Computed values

HSE06 predicts that a V_O–H complex near the Si(001)/Si$_{4}$O$_{5}$N$_{2}$ interface (0.3 Å into the a-Si$_{4}$O$_{5}$N$_{2}$ from interface 1) (remark: one site in one model) has a total spin magnetisation in charge state 0 of 1 Bohr magnetons, a nearest-neighbour distance of the H atom (H–Si), q = 0 of 1.473 Å, an IAO charge of the H atom, charge state 0 of -0.18 e and a largest Hirshfeld-projected spin on any one atom, an Si atom, charge state 0 of 0.48 Bohr magnetons.

HSE06 gives In-site P near the HfO$_{2}$/InP(001) interface with indium-terminated InP (3.6 Å into the InP from interface 1, the upper cation-terminated (001) face of InP against HfO2, at a site bonded to 4 P) (remark: one site in one model) a total spin magnetisation in charge state 0 of 0.00 Bohr magnetons, a closest-neighbor bond length of the P atom, to another P, charge state 0 of 2.264 Å and an IAO charge of the P atom, charge state 0 of 0.18 e.